monoclinic ordered Sn0.6Ge0.4 (space group Cm), shear strain of +2.4% between the [100] and [010] directions / HSEsol / calculated band gap 0.00 eV
tetragonal PdRh (space group I41/amd) / PBEsol+DMFT / calculated band gap 0.00 eV
orthorhombic AlGa4InP6 (space group Pmm2), under uniaxial strain of +1% in the [001] direction / HSE06 / calculated band gap 2.19 eV
orthorhombic CdMg2SSe2 (space group Imm2) / HSE06 / calculated band gap 3.08 eV
tetragonal Ag2LiSbSe4 (space group I-4) / LDA (remark: doubtful: the gap is so narrow that the bands may be crossed or inverted) / calculated band gap 0.14 eV
Li7Mg5Ni4Ag2 (space group Cm) / HSE06 / calculated band gap 0.00 eV
triclinic C18H10F2N2O4 (space group P-1) / r2SCAN / calculated band gap 0.00 eV
cubic NV4 (space group Pm-3m), keeping the Mn4N lattice / PBEsol / calculated band gap 0.00 eV
orthorhombic Si3Ti2W (space group Amm2) / LDA / calculated band gap 0.00 eV
rhombohedral CIN (space group R3m), pressurized to 2 GPa / MN15-L / calculated band gap 4.72 eV
trigonal Hg5MgTe6 (space group P3m1) / MN15 / calculated band gap 0.64 eV
rhombohedral CoPd2PtTe6 (space group R-3), pressurized to 1 GPa / HSE12s / calculated band gap 0.00 eV